Q: What does LAK on r2SCAN geometries give for an O atom (bonded to 4 In; 3.12 Å from the defect) at an O vacancy holding one H (charge +1; as H on metal; the missing O was bonded to 2 In and 1 Ga; nearest metals Ga at 1.7 Å, In at 2.2 Å, In at 2.3 Å, In at 3.6 Å and In at 3.7 Å) in amorphous In-Ga oxide (In:Ga = 1:1) (remark: such values missed their lab check; a learned potential made the glass)?
A: The C_Q(¹⁷O) is -1.72 MHz.